DFT results

With r2SCAN+rVV10, we obtain for a tetragonal P4mm PbZr0.5Ti0.5O3(001) slab between two Ni-terminated NiAl(001) contacts held at the same potential (16 cation planes thick, ending in (Zr,Ti)O2 below and PbO above, ordered alloy, CsCl-type NiAl strained to fit the film, abrupt single-domain model, polarized toward the top interface, planes counted from the interface that the polarization points away from) (remark: not checked against measurements) an out-of-plane polar cation–anion displacement δ_z in cation plane 13 of 0.34 Å, an out-of-plane polar cation–anion displacement δ_z in cation plane 14 of 0.43 Å, an out-of-plane polar cation–anion displacement δ_z in cation plane 15 of 0.36 Å and an out-of-plane polar cation–anion displacement δ_z in cation plane 16 of 0.31 Å.